First-principles data

Nb₃SnH₂ in Ama2
functional: r2SCAN
N(EF) including spin-orbit coupling: 0.32 per eV per atom

TaV5C6 in C2/m
functional: r2SCAN
N(EF) including spin-orbit coupling: 0.42 per eV per atom
cohesion energy calculated with SO coupling: 6.90 eV/atom

CsRbZnI₄ in P2₁/m
functional: r2SCAN+rVV10
average Cs Bader charge: 0.84 e
average Rb Bader charge: 0.84 e
average Zn Bader charge: 0.79 e
average I Bader charge: -0.62 e

Sr2CaSn5 in Cmcm
functional: r2SCAN
modulus of the calcium nuclear quadrupole coupling e²Qq/h: 0.723 MHz
position of the highest-frequency peak in the calcium NQR spectrum: 0.152 MHz

NaScSnCl₆ in P3̄1c
functional: r2SCAN+rVV10
distance between the nearest scandium and chlorine atoms: 2.49 Å
distance between the nearest sodium and chlorine atoms: 2.73 Å
distance between the nearest tin and chlorine atoms: 2.84 Å

Na₂Re₃S₆ in C2/c
functional: r2SCAN
ratio of bulk to shear moduli (K/G): 1.71
longitudinal sound velocity: 3.47 km s⁻¹
vt: 1.99 km s⁻¹
average speed of sound: 2.21 km s⁻¹
T_Debye: 242 K
minimal lattice thermal conductivity (k_min): 0.56 W/(m·K)

LiAgPa2O6 in R3
functional: r2SCAN
electron occupation of the 4d subshell per silver atom: 9.8
occupied Ag 4d band centre relative to the VBM: -1.72 eV
electron occupation of the 6d subshell per protactinium atom: 1.6
occupied Pa 6d band centre relative to the VBM: -3.49 eV
electron occupation of the 5f subshell per protactinium atom: 1.5
occupied Pa 5f band centre relative to the VBM: -2.08 eV

Ag₂HgAuCl₆ in P1
functional: r2SCAN+rVV10
separation of the two highest valence bands in the VBM spin channel: 0.31 eV

WMnP in Pnma
functional: r2SCAN
bare plasma frequency ωpl: 2.70 eV
Fermi-surface rms average of vF: 2.95 ×10⁵ m/s
bulk resistivity × electron mean free path: 21.3 ×10⁻¹⁶ Ω m²
ħω_p,min: 2.14 eV
maximum plasma frequency: 2.95 eV
ρλ along the most favorable axis: 18.1 ×10⁻¹⁶ Ω m²

C₁₂H₁₀Cl₂N₂O₄Pd in P1̄
functional: HSE06
theoretical band-gap energy: 2.7 eV

FeCo₂Zn in P4/mmm
functional: r2SCAN
ε′(633 nm): 11
optical dielectric constant (imaginary part, 633 nm): 33

AgBiGe2S6 in C2/c
functional: r2SCAN + spin-orbit coupling
VB spin splitting: 0.00 meV
α (VB spin splitting): 0.00 eV Å
conduction band spin-splitting energy: 0.00 meV
spin-splitting strength α in the conduction band: 0.00 eV Å

KSO₃Cl in P3̄m1
functional: r2SCAN
density of states effective mass for electrons: 1.2 m_e
CB effective density of states at room temperature: 3.2e+19 cm⁻³
gap to the next-higher conduction band: 0.64 eV
effective hole mass: 14 m_e
DOS effective mass m*_DOS (holes): 16 m_e
effective density of states for holes at room temperature: 1.6e+21 cm⁻³

CuFeCrSe₄ in P4₁22
functional: r2SCAN
formation energy from the elements: -0.5 eV/atom

Y₆Ni₂Ru in Immm
functional: r2SCAN
average Y Bader charge: 1.17 e
average Ni Bader charge: -1.80 e
average Ru Bader charge: -2.89 e

Ra₃In₂UO₉ in P3̄m1
functional: r2SCAN
average Ra Bader charge: 1.62 e
average In Bader charge: 1.95 e
average U Bader charge: 2.91 e
average O Bader charge: -1.30 e